r2SCAN meta-GGA gives tetragonal Co₈YLa₃P₈ (P4/mmm, No. 123) an electric field gradient V_zz at Y of -2.05 ×10²¹ V/m² and an electric field gradient asymmetry η at the yttrium nucleus of 0.00.
r2SCAN+U gives monoclinic Mn₂Na₃SbO₆ (C2/m, No. 12) an electric field gradient V_zz at Mn of 3.02 ×10²¹ V/m², an electric field gradient asymmetry η at the manganese nucleus of 0.15, a Mn quadrupolar coupling constant C_Q (absolute value) of 24.1 MHz, a frequency of the uppermost Mn NQR line of 7.20 MHz, an electric field gradient V_zz at Sb of 1.77 ×10²¹ V/m² and an electric field gradient asymmetry η at the antimony nucleus of 0.92.
r2SCAN meta-GGA predicts that monoclinic Hf₂ON₂ (P2₁/m, No. 11) has an electric field gradient V_zz at O of 1.11 ×10²¹ V/m², an electric field gradient asymmetry η at the oxygen nucleus of 0.27, an O quadrupolar coupling constant C_Q (absolute value) of 0.690 MHz and a frequency of the uppermost O NQR line of 0.204 MHz.
r2SCAN+rVV10 gives Ag2HgCl4 (I-4) an electric field gradient V_zz at Cl of 12.3 ×10²¹ V/m², an electric field gradient asymmetry η at the chlorine nucleus of 0.44, a Cl quadrupolar coupling constant C_Q (absolute value) of 24.2 MHz and a frequency of the uppermost Cl NQR line of 12.5 MHz.
r2SCAN meta-GGA gives orthorhombic RhRuMgCe (Pmmm, No. 47) an electric field gradient V_zz at Mg of -0.61 ×10²¹ V/m², an electric field gradient asymmetry η at the magnesium nucleus of 0.26, a Mg quadrupolar coupling constant C_Q (absolute value) of 2.94 MHz, a frequency of the uppermost Mg NQR line of 0.870 MHz, an electric field gradient V_zz at Ru of -11.5 ×10²¹ V/m² and an electric field gradient asymmetry η at the ruthenium nucleus of 0.47.
r2SCAN+rVV10 gives rhombohedral PtSeS (R3̄m, No. 166) an electric field gradient V_zz at Se of -8.54 ×10²¹ V/m², an electric field gradient asymmetry η at the selenium nucleus of 0.00, an electric field gradient V_zz at S of -6.08 ×10²¹ V/m², an electric field gradient asymmetry η at the sulfur nucleus of 0.00, a S quadrupolar coupling constant C_Q (absolute value) of 10.2 MHz and a frequency of the uppermost S NQR line of 5.10 MHz.
r2SCAN+U predicts that monoclinic NiCdGe₂O₆ (C2/c, No. 15) has an electric field gradient V_zz at Cd of -9.88 ×10²¹ V/m², an electric field gradient asymmetry η at the cadmium nucleus of 0.02, an electric field gradient V_zz at Ni of -1.42 ×10²¹ V/m², an electric field gradient asymmetry η at the nickel nucleus of 0.26, a Ni quadrupolar coupling constant C_Q (absolute value) of 5.57 MHz and a frequency of the uppermost Ni NQR line of 2.82 MHz.
r2SCAN+rVV10 predicts that Y4SbTe7 (P-4m2) has an electric field gradient V_zz at Sb of -40.4 ×10²¹ V/m², an electric field gradient asymmetry η at the antimony nucleus of 0.00, a Sb quadrupolar coupling constant C_Q (absolute value) of 531 MHz and a frequency of the uppermost Sb NQR line of 159 MHz.
r2SCAN meta-GGA predicts that orthorhombic AlNaSiS₄ (Cmcm, No. 63) has an electric field gradient V_zz at Na of 0.71 ×10²¹ V/m², an electric field gradient asymmetry η at the sodium nucleus of 0.93, a Na quadrupolar coupling constant C_Q (absolute value) of 1.78 MHz, a frequency of the uppermost Na NQR line of 1.01 MHz, an electric field gradient V_zz at Al of 0.67 ×10²¹ V/m² and an electric field gradient asymmetry η at the aluminum nucleus of 0.03.
r2SCAN+rVV10 gives triclinic Ga₆CuSb₇Te₈Cl₂₄ (P1̄, No. 2) an electric field gradient V_zz at Cu of -7.81 ×10²¹ V/m², an electric field gradient asymmetry η at the copper nucleus of 0.43, a Cu quadrupolar coupling constant C_Q (absolute value) of 41.5 MHz and a frequency of the uppermost Cu NQR line of 21.4 MHz.
r2SCAN meta-GGA gives monoclinic SnPd₅ (C2/m, No. 12) an electric field gradient V_zz at Sn of -2.15 ×10²¹ V/m² and an electric field gradient asymmetry η at the tin nucleus of 0.15.
r2SCAN meta-GGA predicts that orthorhombic GaZn₂Ti₂ (Cmmm, No. 65) has an electric field gradient V_zz at Ti of 2.43 ×10²¹ V/m², an electric field gradient asymmetry η at the titanium nucleus of 0.01, a Ti quadrupolar coupling constant C_Q (absolute value) of 14.5 MHz, a frequency of the uppermost Ti NQR line of 3.10 MHz, an electric field gradient V_zz at Zn of 3.79 ×10²¹ V/m² and an electric field gradient asymmetry η at the zinc nucleus of 0.87.
r2SCAN meta-GGA predicts that hexagonal Al₃AgLa₃Ge₂ (P6̄2m, No. 189) has an electric field gradient V_zz at Al of 1.09 ×10²¹ V/m², an electric field gradient asymmetry η at the aluminum nucleus of 0.88, an Al quadrupolar coupling constant C_Q (absolute value) of 3.87 MHz, a frequency of the uppermost Al NQR line of 1.04 MHz, an electric field gradient V_zz at Ge of -14.1 ×10²¹ V/m² and an electric field gradient asymmetry η at the germanium nucleus of 0.00.
r2SCAN+U gives MgFe4(PO4)4 (P-1) an electric field gradient V_zz at Mg of -1.53 ×10²¹ V/m², an electric field gradient asymmetry η at the magnesium nucleus of 0.50, a Mg quadrupolar coupling constant C_Q (absolute value) of 7.35 MHz and a frequency of the uppermost Mg NQR line of 2.11 MHz.
r2SCAN meta-GGA gives tetragonal SnRh₂Y (P4/mmm, No. 123) an electric field gradient V_zz at Y of 1.11 ×10²¹ V/m², an electric field gradient asymmetry η at the yttrium nucleus of 0.00, an electric field gradient V_zz at Rh of 3.98 ×10²¹ V/m², an electric field gradient asymmetry η at the rhodium nucleus of 0.56, an electric field gradient V_zz at Sn of 9.56 ×10²¹ V/m² and an electric field gradient asymmetry η at the tin nucleus of 0.00.
r2SCAN meta-GGA predicts that Y2Pd3Al5 (Ibam) has an electric field gradient V_zz at Y of 3.77 ×10²¹ V/m² and an electric field gradient asymmetry η at the yttrium nucleus of 0.09.
r2SCAN meta-GGA gives Ti3Pt4Cu (Pmma) an electric field gradient V_zz at Cu of -1.78 ×10²¹ V/m², an electric field gradient asymmetry η at the copper nucleus of 0.11, a Cu quadrupolar coupling constant C_Q (absolute value) of 9.48 MHz and a frequency of the uppermost Cu NQR line of 4.75 MHz.
r2SCAN meta-GGA gives Cu4Au2Ga (Cmmm) an electric field gradient V_zz at Ga of -5.63 ×10²¹ V/m², an electric field gradient asymmetry η at the gallium nucleus of 0.04, a Ga quadrupolar coupling constant C_Q (absolute value) of 23.3 MHz and a frequency of the uppermost Ga NQR line of 11.6 MHz.
r2SCAN+rVV10 gives monoclinic Bi₃PSe₃ (P2₁/m, No. 11) an electric field gradient V_zz at P of -1.67 ×10²¹ V/m² and an electric field gradient asymmetry η at the phosphorus nucleus of 0.99.
r2SCAN+rVV10 gives monoclinic SnRbSbSe₃ (P2₁/m, No. 11) an electric field gradient V_zz at Rb of -3.64 ×10²¹ V/m², an electric field gradient asymmetry η at the rubidium nucleus of 0.47, a Rb quadrupolar coupling constant C_Q (absolute value) of 11.7 MHz, a frequency of the uppermost Rb NQR line of 6.09 MHz, an electric field gradient V_zz at Sn of -11.1 ×10²¹ V/m² and an electric field gradient asymmetry η at the tin nucleus of 0.06.
r2SCAN meta-GGA gives orthorhombic PtPdMo (Pmmm, No. 47) an electric field gradient V_zz at Pd of -3.39 ×10²¹ V/m², an electric field gradient asymmetry η at the palladium nucleus of 0.52, a Pd quadrupolar coupling constant C_Q (absolute value) of 54.0 MHz and a frequency of the uppermost Pd NQR line of 15.5 MHz.
r2SCAN meta-GGA gives the 119Sn Mössbauer spectrum of cubic Sn₃AgBa₄O₁₂ (Im3̄m, No. 229) an electric field gradient V_zz at Sn of 6.19 ×10²¹ V/m².
r2SCAN+rVV10 predicts that monoclinic La₆Sb₂As₃Se (C2/m, No. 12) has an electric field gradient V_zz at Sb of 0.75 ×10²¹ V/m², an electric field gradient asymmetry η at the antimony nucleus of 0.41, a Sb quadrupolar coupling constant C_Q (absolute value) of 9.91 MHz, a frequency of the uppermost Sb NQR line of 2.88 MHz, an electric field gradient V_zz at Se of -1.96 ×10²¹ V/m² and an electric field gradient asymmetry η at the selenium nucleus of 0.01.
r2SCAN meta-GGA predicts that tetragonal Fe₄ScYB₄ (P4/mmm, No. 123) has an electric field gradient V_zz at Y of -7.41 ×10²¹ V/m², an electric field gradient asymmetry η at the yttrium nucleus of 0.00, an electric field gradient V_zz at Sc of -2.85 ×10²¹ V/m², an electric field gradient asymmetry η at the scandium nucleus of 0.00, a Sc quadrupolar coupling constant C_Q (absolute value) of 15.2 MHz and a frequency of the uppermost Sc NQR line of 3.25 MHz.
r2SCAN+U gives monoclinic MnCuAg₂F₈ (C2, No. 5) an electric field gradient V_zz at Cu of -22.6 ×10²¹ V/m², an electric field gradient asymmetry η at the copper nucleus of 0.05, a Cu quadrupolar coupling constant C_Q (absolute value) of 120 MHz, a frequency of the uppermost Cu NQR line of 60.1 MHz, an electric field gradient V_zz at Mn of -4.01 ×10²¹ V/m² and an electric field gradient asymmetry η at the manganese nucleus of 0.54.
r2SCAN+U gives monoclinic TaCoSrO₅ (C2/c, No. 15) an electric field gradient V_zz at Sr of 11.1 ×10²¹ V/m², an electric field gradient asymmetry η at the strontium nucleus of 0.10, a Sr quadrupolar coupling constant C_Q (absolute value) of 81.7 MHz, a frequency of the uppermost Sr NQR line of 13.6 MHz, an electric field gradient V_zz at Co of -14.8 ×10²¹ V/m² and an electric field gradient asymmetry η at the cobalt nucleus of 0.36.
r2SCAN meta-GGA gives orthorhombic CoMg₄ (Ibam, No. 72) an electric field gradient V_zz at Co of -2.58 ×10²¹ V/m², an electric field gradient asymmetry η at the cobalt nucleus of 0.04, a Co quadrupolar coupling constant C_Q (absolute value) of 26.2 MHz and a frequency of the uppermost Co NQR line of 5.61 MHz.
r2SCAN meta-GGA gives Sc6MnAl2 (P-62m) an electric field gradient V_zz at Mn of 4.02 ×10²¹ V/m², an electric field gradient asymmetry η at the manganese nucleus of 0.00, a Mn quadrupolar coupling constant C_Q (absolute value) of 32.1 MHz, a frequency of the uppermost Mn NQR line of 9.63 MHz, an electric field gradient V_zz at Al of 3.62 ×10²¹ V/m² and an electric field gradient asymmetry η at the aluminum nucleus of 0.00.
r2SCAN meta-GGA gives tetragonal PdAg₂F₆ (P4₂/mnm, No. 136) an electric field gradient V_zz at Ag of -0.156 ×10²¹ V/m² and an electric field gradient asymmetry η at the silver nucleus of 0.50.
r2SCAN+rVV10 predicts that monoclinic YCsAs₂S₇ (C2, No. 5) has an electric field gradient V_zz at As of 8.08 ×10²¹ V/m², an electric field gradient asymmetry η at the arsenic nucleus of 0.11, an As quadrupolar coupling constant C_Q (absolute value) of 60.7 MHz and a frequency of the uppermost As NQR line of 30.4 MHz.
r2SCAN meta-GGA gives cubic Rh₃Ce (Pm3̄m, No. 221) an electric field gradient V_zz at Ce of 0.00 ×10²¹ V/m², an electric field gradient V_zz at Rh of -9.34 ×10²¹ V/m² and an electric field gradient asymmetry η at the rhodium nucleus of 0.00.
r2SCAN+rVV10 gives tetragonal SnAgBaNaSe₄ (I4̄, No. 82) an electric field gradient V_zz at Na of 1.57 ×10²¹ V/m², an electric field gradient asymmetry η at the sodium nucleus of 0.00, a Na quadrupolar coupling constant C_Q (absolute value) of 3.95 MHz, a frequency of the uppermost Na NQR line of 1.97 MHz, an electric field gradient V_zz at Ag of 12.9 ×10²¹ V/m² and an electric field gradient asymmetry η at the silver nucleus of 0.00.